DFT results

With DFT (LDA), we obtain for V3Cu (space group Pm-3n) (remark: doubtful: the smearing may have much effect on the result) a DOS near E<sub>F</sub> (about ±0.2 eV) of 1.739 states/eV per atom and a largest single-site spin moment (m<sub>max</sub>) of 0.000 μ_B.
Calculations on La<sub>2</sub>AlSi<sub>2</sub> (space group Immm) (at the lattice parameters of La<sub>2</sub>InSi<sub>2</sub>) with HSE03+SOC yield a DOS near E<sub>F</sub> (about ±0.2 eV) of 0.592 states/eV per atom.
With mBEEF, we obtain for TiTa<sub>2</sub>NbC<sub>4</sub> (space group P4/mmm) (remark: doubtful) a DOS near E<sub>F</sub> (about ±0.2 eV) of 0.327 states/eV per atom.
With DFT-PBEsol, we obtain for Co<sub>3</sub>Si (space group Pm-3m) a DOS near E<sub>F</sub> (about ±0.2 eV) of 1.376 states/eV per atom, an average Fermi velocity of 1.929 10⁵ m/s, a spin polarisation of the electronic states near the Fermi level of -33.88 % and a largest single-site spin moment (m<sub>max</sub>) of 0.371 μ_B.
Calculations on fluorite-type CoSi<sub>2</sub> (space group Fm-3m) with DFT-HSE06 yield a DOS near E<sub>F</sub> (about ±0.2 eV) of 0.261 states/eV per atom and an average Fermi velocity of 9.754 10⁵ m/s.
With DFT-PBEsol, we obtain for RhIn<sub>2</sub> (space group I4/mcm) (remark: doubtful) a DOS near E<sub>F</sub> (about ±0.2 eV) of 0.524 states/eV per atom.
Calculations on TaZnGaAl (space group I-4m2) with SCAN yield a DOS near E<sub>F</sub> (about ±0.2 eV) of 0.311 states/eV per atom and an average Fermi velocity of 6.112 10⁵ m/s.
With DFT-PBEsol, we obtain for TiMnAu4 (space group C2/m) a DOS near E<sub>F</sub> (about ±0.2 eV) of 0.510 states/eV per atom, a spin polarisation of the electronic states near the Fermi level of 32.81 %, a polycrystalline shear modulus in the Voigt-Reuss-Hill approximation of 43.99 GPa, a VRH Young's modulus of 120.9 GPa, a largest single-site spin moment (m<sub>max</sub>) of 3.975 μ_B and a Voigt-Reuss-Hill Poisson ratio ν<sub>VRH</sub> of 0.374.
With AM05, we obtain for Ba3La (space group Fm-3m) a DOS near E<sub>F</sub> (about ±0.2 eV) of 1.127 states/eV per atom, an average Fermi velocity of 3.129 10⁵ m/s, a polycrystalline shear modulus in the Voigt-Reuss-Hill approximation of 9.63 GPa, a VRH Young's modulus of 22.85 GPa, an elastic modulus C<sub>11</sub> of 19.36 GPa and an elastic modulus C<sub>12</sub> of 8.53 GPa.
Calculations on ordered Ga<sub>0.5</sub>In<sub>0.5</sub>Se (space group R3m) with DFT-PBEsol yield a DOS near E<sub>F</sub> (about ±0.2 eV) of 0.189 states/eV per atom and an average Fermi velocity of 4.476 10⁵ m/s.
With r2SCAN+rVV10, we obtain for Co<sub>4</sub>Ni (space group Immm) a DOS near E<sub>F</sub> (about ±0.2 eV) of 0.861 states/eV per atom, a spin polarisation of the electronic states near the Fermi level of -68.20 % and a largest single-site spin moment (m<sub>max</sub>) of 1.959 μ_B.
Calculations on LiZn<sub>2</sub>GaMg (space group I-4m2) with DFT-r2SCAN yield a DOS near E<sub>F</sub> (about ±0.2 eV) of 0.444 states/eV per atom.
Calculations on Mo<sub>2</sub>Ti<sub>3</sub>Mn (space group R-3m) (at the lattice parameters of Ta<sub>2</sub>Ti<sub>3</sub>Mn) with HSEsol (remark: doubtful: the k-mesh, or the interpolation on it, may be too coarse) yield a DOS near E<sub>F</sub> (about ±0.2 eV) of 0.614 states/eV per atom.
Calculations on L12 ZrRh<sub>3</sub> (space group Pm-3m) with HSE03 yield a DOS near E<sub>F</sub> (about ±0.2 eV) of 0.614 states/eV per atom and an average Fermi velocity of 5.828 10⁵ m/s.
Calculations on NbWC (space group P3m1) with DFT-HSE06 yield a DOS near E<sub>F</sub> (about ±0.2 eV) of 0.303 states/eV per atom and an average Fermi velocity of 7.446 10⁵ m/s.
Calculations on Si<sub>3</sub>CGe<sub>2</sub> (space group I-4m2) (uniaxial [110] strain of -2.4%) with DFT-r2SCAN yield a DOS near E<sub>F</sub> (about ±0.2 eV) of 0.047 states/eV per atom, a strain energy E<sub>s</sub> of 4.662 meV/atom and a uniaxial stress σ (positive in tension) of -3.567 GPa.